Computed values

tetragonal ZrHf2As (space group P42/n, #86) / r2SCAN / formation energy -0.77 eV per atom
monoclinic ScCuSe2 (space group C2/m, #12), (201) surface / r2SCAN+rVV10 / surface energy 0.50 J/m²
NiAs-type NbS, (10-10) surface / r2SCAN+rVV10 / surface energy 1.14 J/m²
Mg2GeO4 (space group I4/mmm) / HSE06 / calculated band gap 4.33 eV; vs expt.: Mg2GeO4 (spinel, Fd-3m): optical gap 5.1 eV (film, spectroscopic ellipsometry)
triclinic PdNi7Si8 (space group P-1, #2) / PBEsol / bulk modulus 182 GPa
La16Pd15AuSb32 (space group I-42m), (001) surface / r2SCAN+rVV10 / surface energy 1.05 J/m²
tetragonal MgK2Br4 (space group I4/mmm, #139) / TDDFT on the F centre (PBE0, in an embedded cluster) / mean energy of the F centre's absorption band by TDDFT 2.53 eV / photon energy of the lowest part of the F centre's band by TDDFT 2.207 eV / splitting of the F centre's band by TDDFT 0.48 eV
cubic ZnMg3S4 (space group P-43m, #215) / the study of doping limits (r2SCAN+rVV10, against HSE06's band edges) / n-type doping limit below the conduction-band bottom 0.05 eV / p-type doping limit above the valence-band top 0.37 eV